{"compound": "orthorhombic Hf2PdPtGeSi", "space_group": "Pmm2, #25", "method": "DFT-LDA", "calculated band gap [eV]": 0.70}
{"compound": "Ba2ZrSnO6", "space_group": "P4/mmm", "method": "rigid-ion Morse (force field)", "shear modulus (Hill average) [GPa]": 99.08, "Young's modulus (Hill average) [GPa]": 248.2, "elastic constant C11 [GPa]": 324.8, "elastic constant C12 [GPa]": 88.76, "elastic constant C13 [GPa]": 90.33, "elastic constant C33 [GPa]": 314.9}
{"compound": "cubic Y2Mn2S7", "space_group": "Fd-3m, #227", "method": "DFT (PBEsol)", "largest spin moment on one atom [μB]": 2.841}
{"compound": "Ga3N2Sb", "space_group": "P3m1", "method": "PET-MAD-S 1.6 (machine-learned potential)", "volume [Å³ per atom]": 16.0}
{"compound": "Ru5Ni3", "space_group": "Im-3m", "method": "SevenNet-l3i5 (machine-learned potential)", "remark": "without LO-TO splitting", "top optical phonon [cm⁻¹]": 228}
{"compound": "orthorhombic Si7C4Ge3", "space_group": "Imm2, #44", "system": "-1.5% (001) biaxial strain", "method": "MACE-MPA-0 (machine-learned potential)", "remark": "doubtful: it relaxed to a cell whose proportions differ from the given one's by over 8%", "energy relative to the unstrained cell [meV/atom]": 2.967, "mean in-plane stress, positive in tension [GPa]": -2.242}
{"compound": "WC-type ZrS", "space_group": "P-6m2, #187", "method": "DFT (PBEsol)", "remark": "doubtful", "density of states within about 0.2 eV of the Fermi level [states/eV per atom]": 0.121}
{"compound": "MoAl", "space_group": "Cmmm", "system": "+4.5% uniaxial strain along [100]", "method": "DFT-LDA", "density of states within about 0.2 eV of the Fermi level [states/eV per atom]": 0.663}
{"compound": "Bi4SSeTe4", "space_group": "C2/m", "system": "at 4 GPa", "method": "DFT-LDA", "volume [Å³ per atom]": 28.8}
{"compound": "Ni6InSn", "space_group": "P4/mmm", "method": "revPBE", "spin polarisation near the Fermi level [%]": -44.15, "largest spin moment on one atom [μB]": 0.176}
{"compound": "orthorhombic AlB2N3", "space_group": "Cmc2_1, #36", "system": "-1.6% (010) biaxial strain", "method": "DFT (PBE)", "mean electron mass [electron masses]": 0.85}
{"compound": "rhombohedral MoNbN2", "space_group": "R-3m, #166", "method": "DFT (PBE)", "density [g/cm³]": 8.581, "mean distance to the nearest neighbour [Å]": 2.189, "lattice constant a [Å]": 3.124, "lattice constant c [Å]": 14.89, "mean distance from the Mo site to its 6 nearest neighbours [Å]": 2.189}